tetragonal Ta2CaBaO6 [P4/mmm, no. 123], V_Ta^{0}, 40-atom cell, from the pure elements / GAM (remark: doubtful: it includes the strain energy of another functional's geometry) / ΔEf: -2.62 eV
SrLa2InN [P4/mmm], neutral La-on-Sr antisite, 30-atom cell, from the pure elements / optB88-vdW (remark: doubtful: it includes the strain energy of another functional's geometry) / ΔEf: -0.25 eV
trigonal Al3RhLa3Ge2 [P31m, no. 157], Ge_Al^{0}, 27-atom cell, from the pure elements / r²SCAN+SOC / ΔEf: 0.22 eV
trigonal Cu2Mg2Ca3P4 [P-3m1, no. 164], V_Cu^{0}, 33-atom cell, from the pure elements / PBEsol / ΔEf: 0.62 eV
rhombohedral Al3CuNiPt3 [R3, no. 146], Pt_Al^{0}, 32-atom cell, from the pure elements / PBEsol / ΔEf: 1.68 eV
monoclinic Ga5InP2As4 [Cm, no. 8], In_Ga^{0} (site 2 of 5), 36-atom cell, from the pure elements / PBEsol / ΔEf: 0.37 eV
rhombohedral NbZr4CN4 [R3m, no. 160], V_N^{0} (site 2 of 4), 30-atom cell, from the pure elements / r²SCAN+D3(BJ) / ΔEf: 3.74 eV
monoclinic ZrLi2Na2O4 [C2/m, no. 12], Li_i^{0}, 27-atom cell, from the pure elements / PBEsol / ΔEf: 1.44 eV